Computed values

According to DFT-r2SCAN, pyrochlore Gd2O7Pb2 has a calculated Eg^dir of 1.47 eV.

At the r2SCAN+rVV10 level, BiLu2S6Sc (C2/m) shows a formation energy from the elements of -1.73 eV atom⁻¹.

At the DFT-HSE06 level, W11TeO36 (P4mm) shows a formation energy from the elements of -1.99 eV atom⁻¹.

According to DFT-HSE06, Cl5Cs3Cu2 (Pnma) has a calculated Eg of 4.24 eV.

At the r2SCAN+D4 level, GeTaF9 (R-3) shows a formation energy from the elements of -3.02 eV atom⁻¹.

At the r2SCAN+rVV10 level, Cd30S8Se24Sn (P-43m) shows a G-modulus of 14 GPa and an elastic modulus of 38 GPa.

According to DFT-PBEsol, Bi4InRb2Ti3 (R-3m) has a mass density of 7.00 g/cc, a ΔE vs. competing phases of 3 meV/atom and a N(EF) of 0.78 per eV per atom.

At the DFT-r2SCAN level, the (013) surface of WNiBe (Imma) (no spin) shows an electron work function of 4.51 eV.

At the DFT-r2SCAN level, As4Fe5 (I4/m) shows a mass density of 7.29 g/cc, a cohesive energy per atom of 3.96 eV atom⁻¹ and a N(EF) of 0.379 per eV per atom.

At the DFT-HSE06 level, Ba2PtSe (P63/mmc) shows a calculated Eg^dir of 1.47 eV and a calculated Eg (with SOC) of 1.37 eV.

At the r2SCAN+rVV10 level, Hg2Se2TeZn (I-4m2) shows a volume of 28.4 Å^3/atom.

At the r2SCAN+D4 level, a (001)-oriented surface of S2Sb3Se2Ti2 (P-1) shows an electron work function of 5.50 eV.

According to DFT-r2SCAN, a (20-1)-oriented surface of Hf2OsSi2 (C2/m) has an electron work function of 3.78 eV.

According to DFT-r2SCAN, RhPtSb (Pnma) has a net spin moment of 0.00 Bohr magnetons per atom.

According to r2SCAN+rVV10, Mg3SSe2 (P-3m1) has a net spin moment of 0.00 Bohr magnetons per atom.

At the r2SCAN+rVV10 level, a (100)-oriented surface of AlGaPt2 (P21) shows an electron work function of 4.66 eV.

According to r2SCAN+rVV10, Li3GaAl2As2Te2Br2 (P-4m2) has a net spin moment of 0.00 Bohr magnetons per atom.

At the derived from HSE06, and from the study of self-trapping (r2SCAN+rVV10, with the carrier's self-interaction removed) level, ZnGa2Cl4 (P21/c) shows a calculated band gap minus the self-trapped hole level depth of 1.49 eV.

At the DFT-HSE06 level, La11Ni8Sb11 (C2) shows a calculated Eg^dir of 0.36 eV and a calculated Eg (with SOC) of 0.00 eV.

According to DFT-r2SCAN, GaO6Rh3 (R3) has a volume of 10.4 Å^3/atom.

According to r2SCAN+rVV10, AsIn3Se3 (Cm) has a formation energy from the elements of -0.57 eV atom⁻¹.

At the r2SCAN with independent particles and HSE06's gap level, Dy3InSe6 (Pnnm) (gap: HSE06, wavelength: 589, thickness: 500) shows a spread in the absorption edge across light polarizations of 0.24 eV, a linear absorption coefficient at a wavelength of 589 nm of 2.77 per μm, a theoretical maximum solar cell efficiency for a film 500 nm thick of 20.2 % and an IPA optical dielectric constant of 8.54.

According to DFT-r2SCAN, O7Sr3Zr2 (I4/mmm) has a net spin moment of 0.00 Bohr magnetons per atom.

According to r2SCAN+rVV10, AsLiSeSr2 (P63/mmc) has a volume of 26.3 Å^3/atom.